Simulation summary

Formula	Space group	System	Functional	Largest lasting moment of a d shell in the paramagnet [μB]	Largest instantaneous moment of a d shell [μB]
Cr1 N5 Nb2 Ti2	#166	R-3m atomic arrangement with 43% mixed pairs	PBEsol+DMFT	2.255	2.654